With rev-vdW-DF2, we obtain for a single Ta_Si substitution in the top atomic plane of the Si-terminated (021) surface of C49-TiSi<sub>2</sub> (axes labelled so that a < c < b) (remark: the real surface would probably be partly covered by its own adatoms; metastable, as the impurity lies lower away from the site) a height of Ta above the clean surface's top atoms of 0.19 Å, a displacement of Ta from the lattice site of 0.38 Å, a distance from Ta to the nearest Si of 2.52 Å, a distance from Ta to the nearest Ti of 2.69 Å, a Bader charge of Ta of 0.03 e and a largest displacement of a host atom of 0.22 Å.